Simulation summary

formula, symmetry, system, functional, remark, result
Al2In2PAsSb2, "Cm, No. 8", "uniaxial ε_[100] = -1.5%, ε⊥ = 0", DFT-PBEsol, without LO-TO splitting, top zone-centre optical mode 358 cm⁻¹
Cd3Hg2S4Te, "Imm2, No. 44", at p = 4 GPa, N12, without LO-TO splitting, top zone-centre optical mode 295 cm⁻¹
BaSrRu4Ge2AsP, "Amm2, No. 38", -, DFT-PBEsol, -, mean atomic volume 19 Å3/atom
CaAuF5, P-1, -, DFT-r2SCAN, without LO-TO splitting, top zone-centre optical mode 604 cm⁻¹
Heusler HfPd2Sn, -, under biaxial strain of -1.6% in the (001) plane, SevenNet-l3i5 (machine-learned potential), -, frequency of the lowest Γ-point optical mode (negative values denote imaginary frequencies) 61.93 cm⁻¹
T′-La2CuO4, "I4/mmm, No. 139", -, BEEF-vdW, -, calculated band-gap energy 0.0 eV
In2SbAs, "P4/mmm, No. 123", -, DFT-PBEsol, -, mass per unit volume 7.044 g/cm^3; mean nearest-neighbor separation 2.928 Å; mean bond length at the As site for 6-fold coordination 2.929 Å; mean bond length at the Sb site for 6-fold coordination 2.929 Å
Cu2GaAlO4, "P-3m1, No. 164", at p = 8 GPa, DFT-r2SCAN, -, mean atomic volume 10 Å3/atom
1T-PdSe2, P-3m1, -, rVV10, -, frequency of the lowest Γ-point optical mode (negative values denote imaginary frequencies) 103.5 cm⁻¹
AgAl, "Amm2, No. 38", -, DFT-HSE06, -, ΔEf 0.0 eV/atom
BaPtInSn2, "Imm2, No. 44", under biaxial strain of +0.8% in the (001) plane, PET-OMAD-S (machine-learned potential), without LO-TO splitting, top zone-centre optical mode 173 cm⁻¹
CsZnBiF6, P312, -0.5% biaxial strain in the (10-10) plane, DFT-r2SCAN, -, c 6.324 Å; mass per unit volume 4.612 g/cm^3; mean nearest-neighbor separation 2.177 Å; minimum distance from Zn to its nearest neighbors 2.043 Å; distance from zinc to the furthest atom in its first coordination sphere 2.046 Å; perpendicular strain ε⊥ along the (10-10) normal 0.588 %
CaRhSn, P4/nmm, -, SevenNet-l3i5 (machine-learned potential), -, mean atomic volume 24 Å3/atom
Na2N3Br, P4/mbm, -, optB88-vdW, doubtful, reciprocal of the direction-averaged inverse hole effective mass 1.290 m₀
Pb4Cd2Se5Te, "P-3m1, No. 164", "(0001) in-plane biaxial strain of +1.5%, no out-of-plane cell relaxation", DFT-r2SCAN, without LO-TO splitting, top zone-centre optical mode 148 cm⁻¹
HfZrTa2Si2, "Cm, No. 8", -, vdW-DF-cx, -, mean atomic volume 17 Å3/atom